Compound & Space group & System & Method & Remark & Result \\
\hline
PdS2Cl2 & C2/m & - & rev-vdW-DF2 & - & volume 20.7 Å³/atom \\
sodium aluminum hafnium oxide NaAlHf₂O₆ & R3 & - & DFT-PBEsol & - & bulk modulus 158 GPa \\
intermetallic BaCuSn₃ & I4mm & (100)-plane biaxial strain: -0.5% & MACE-MPA-0 (machine-learned potential) & - & energy relative to the unstrained cell 0.215 meV/atom; mean in-plane stress, positive in tension -0.254 GPa \\
intermetallic MoPt₂ & Immm & -1.5% axial strain in the [100] direction & MEAM (force field) & - & energy relative to the unstrained cell 3.081 meV/atom; uniaxial stress, positive in tension -4.262 GPa \\
intermetallic Ir₅Ni & P4/mmm & (110)-plane biaxial strain: -1% & DFT-HSE06 & - & calculated band gap 0.00 eV \\
cadmium titanium oxide CdTi₂O₅ & Cmcm & - & SevenNet-0 (machine-learned potential) & - & formation energy -2.55 eV/atom \\
strontium calcium zinc phosphide Sr₂CaZn₂P₄ & C2/m & - & DFT-PBEsol & - & transverse speed of sound in a polycrystal 3.071 km/s; elastic Debye temperature 366.3 K \\
intermetallic Ni₂Sn & P4/nmm & - & DFT-PBEsol & - & resistivity times mean free path, ρλ (in the basal plane) 12.21 10⁻¹⁶ Ω m²; resistivity times mean free path, ρλ (along c) 11.12 10⁻¹⁶ Ω m²; Poisson's ratio (Hill average) 0.349; longitudinal speed of sound in a polycrystal 4.893 km/s; transverse speed of sound in a polycrystal 2.353 km/s; elastic Debye temperature 327.1 K \\
intermetallic Ti₃NbRu₄ & P4/mmm & - & PET-OMat-S (machine-learned potential) & - & formation energy -0.61 eV/atom \\
cadmium platinum antimonide CdPt₅Sb & P4/mmm & - & optB86b-vdW & - & formation energy -0.23 eV/atom \\
intermetallic Ba₄ZnAl & P4/mmm & - & DFT-PBEsol & - & elastic constant C44 9.95 GPa; Drude plasma energy (mean over directions) 2.864 eV; Drude plasma energy (in the basal plane) 3.297 eV; Drude plasma energy (along c) 1.693 eV; resistivity times mean free path, ρλ (mean over directions) 25.84 10⁻¹⁶ Ω m²; resistivity times mean free path, ρλ (in the basal plane) 20.28 10⁻¹⁶ Ω m² \\
ZrW₂S₅Se & Cm & - & r2SCAN+rVV10 & - & volume 20.3 Å³/atom \\
NaMnSb & P4/nmm & - & MACE-MPA-0 (machine-learned potential) & - & volume 26.5 Å³/atom \\
Ge₄SnC₃ & P3m1 & - & DFT-r2SCAN & - & lowest optical phonon at the zone centre (negative if imaginary) 62.82 cm⁻¹ \\
intermetallic BaLa₂Pt₃Sn₃ & R32 & - & DFT-HSE06 & - & calculated band gap 0.00 eV \\
Al₂Ga₂SbAs₃ & Pmm2 & - & PET-OMat-S (machine-learned potential) & without LO-TO splitting & highest zone-center phonon 360 cm-1 \\
SnGe₂O₆ & P3̄1m & - & HSE06+BSE & - & refractive index at 589 nm with excitons 2.029 \\
Bi2Se2Te & Immm & - & rev-vdW-DF2 & - & lowest optical phonon at the zone centre (negative if imaginary) -37.01 cm⁻¹ \\
barium strontium yttrium oxide BaSrY₄O₈ & F4̄3m & - & WC & - & volume 17.0 Å³/atom \\
Mg₅S₃Se₂ & Cm & (001)-plane biaxial strain: +1.2% & DFT-PBEsol & without LO-TO splitting & highest zone-center phonon 352 cm-1 \\
barium titanium oxide Ba₃Ti₂O₇ & Fmm2 & -2.25% axial strain in the [010] direction & DFT-PBEsol & - & energy relative to the unstrained cell 3.710 meV/atom; uniaxial stress, positive in tension -3.785 GPa \\
intermetallic ScZrCoZn & P4mm & - & PBEsol+SOC & - & calculated band gap 0.00 eV \\
cesium strontium calcium chloride Cs₂SrCaCl₆ & Fm3̄m & - & DD-RSH-CAM & - & calculated smallest direct gap 8.509 eV \\
In₄AlPAs₄ & Imm2 & +1% axial strain in the [100] direction & r2SCAN+D4 & - & energy relative to the unstrained cell 0.718 meV/atom; uniaxial stress, positive in tension 0.867 GPa \\
TiNiGe & Pnma & +1.5% biaxial strain in the (001) plane, other dimensions held & HISS & - & energy relative to the unstrained cell 7.180 meV/atom; mean in-plane stress, positive in tension 5.690 GPa \\
Ag2PbZrS2Se2 & C2 & - & DFT-r2SCAN & without LO-TO splitting & highest zone-center phonon 340 cm-1 \\
strontium silver phosphide Sr₂AgP & R3̄m & - & DFT-PBEsol & without LO-TO splitting & highest zone-center phonon 213 cm-1 \\
sodium lithium telluride Na₃Li₅Te₄ & P4̄3m & - & DFT-r2SCAN & - & electron effective mass 0.40 m_e \\
ZrCu2Sn & P63/mmc & - & DFT-r2SCAN & - & lattice constant a 4.294 Å; lattice constant c 8.438 Å; density 8.309 g/cm³; mean distance to the nearest neighbour 2.591 Å \\
LaCuOTe & P4/nmm & - & DFT-r2SCAN & - & lowest optical phonon at the zone centre (negative if imaginary) 17.56 cm⁻¹ \\
intermetallic TaNbW₂Mo₈ & P1̄ & under biaxial strain of +2.4% in the (100) plane, other dimensions fixed & MACE-MPA-0 (machine-learned potential) & - & energy relative to the unstrained cell 37.22 meV/atom; mean in-plane stress, positive in tension 14.28 GPa \\
CsKPbF6 & P3m1 & - & DFT (LDA) & - & volume 16.4 Å³/atom \\